Calculated properties

When BaSc2Zr2C3 (P21/m) is calculated with r2SCAN, the net spin moment is 0.00 μB per atom.
We ran r2SCAN+rVV10 on RbKNa₂Bi₂Si₂O₁₃C₂ (P1̄, triclinic) and found that its net spin moment is 0.00 μB per atom.
We ran HSEsol on ZnPm₃₁N₃₁S (Cm, monoclinic) (remark: 4f moments left out) and found that its net spin moment is 0.00 μB per atom.
We ran r2SCAN+rVV10 on Os₂MgCa₃NaSi₂ (P4/nmm, tetragonal) and found that its net spin moment is 0.00 μB per atom.
We ran r2SCAN on OsCeRa₂O₆ (P6₃/mmc, hexagonal) and found that its net spin moment is 0.00 μB per atom.
We ran r2SCAN+rVV10 on CaHg10TcTe4S8 (P1) and found that its net spin moment is 0.00 μB per atom.
When SnPbTa₆Zr₃C₇ (P3m1, trigonal) is calculated with r2SCAN, the net spin moment is 0.00 μB per atom.
We ran r2SCAN on GaMg₂B (P3̄m1, trigonal) and found that its net spin moment is 0.00 μB per atom.